In1 O4 Ta1 (Cmmm) / BLYP / computed band gap: 2.17 eV
Hg3 Mg2 Se7 Zn2 (P1) / SOGGA / harmonic mean of the directional hole effective masses: 0.157 m0
HgZn3SeTe3 (R3m) / r2SCAN meta-GGA (remark: doubtful: the gap is so narrow that the bands may be inverted) / effective mass of electrons: 0.06 m0
Co1 Cu1 Rh1 Ta1 (F-43m) / r2SCAN+rVV10 / cell volume per atom: 13.1 Å3/atom
In2 N6 Sc3 Y1 (P-3m1) / r2SCAN+rVV10 / formation energy: -1.44 eV per atom
In2 Ni4 P1 Sb1 Ti4 (I-4) / PET-OMat-S+D3(BJ) (machine-learned potential) / cell volume per atom: 16.0 Å3/atom
Fe2 Mn1 Rh1 (I4/mmm) / MACE-MPA-0 (machine-learned potential) / lowest zone-center optical phonon frequency (negative if imaginary): 150.3 cm^-1
MgCdSe2 (Pmn21) / DFT-LDA / lowest zone-center optical phonon frequency (negative if imaginary): 43.79 cm^-1